Simulation summary

Calculations on YScAl<sub>4</sub>N<sub>6</sub> (yttrium scandium aluminum nitride) (Pm) with LDA yield a computed bandgap energy of 1.2 eV.

With r2SCAN, we obtain for YUO<sub>4</sub> (yttrium uranium oxide) (I4<sub>1</sub>/amd) a maximum local spin moment of 0.938 μB.

Calculations on ScPb<sub>2</sub>TaO<sub>6</sub> (scandium lead tantalum oxide) (P2<sub>1</sub>/c) with r2SCAN yield a computed bandgap energy of 3.0 eV.

Calculations on Ba<sub>2</sub>Ga<sub>2</sub>O<sub>5</sub> (barium gallium oxide) (Ima2) (on the lattice of Ba2In2O5) with PBEsol yield an effective mass of electrons of 0.18 m_e.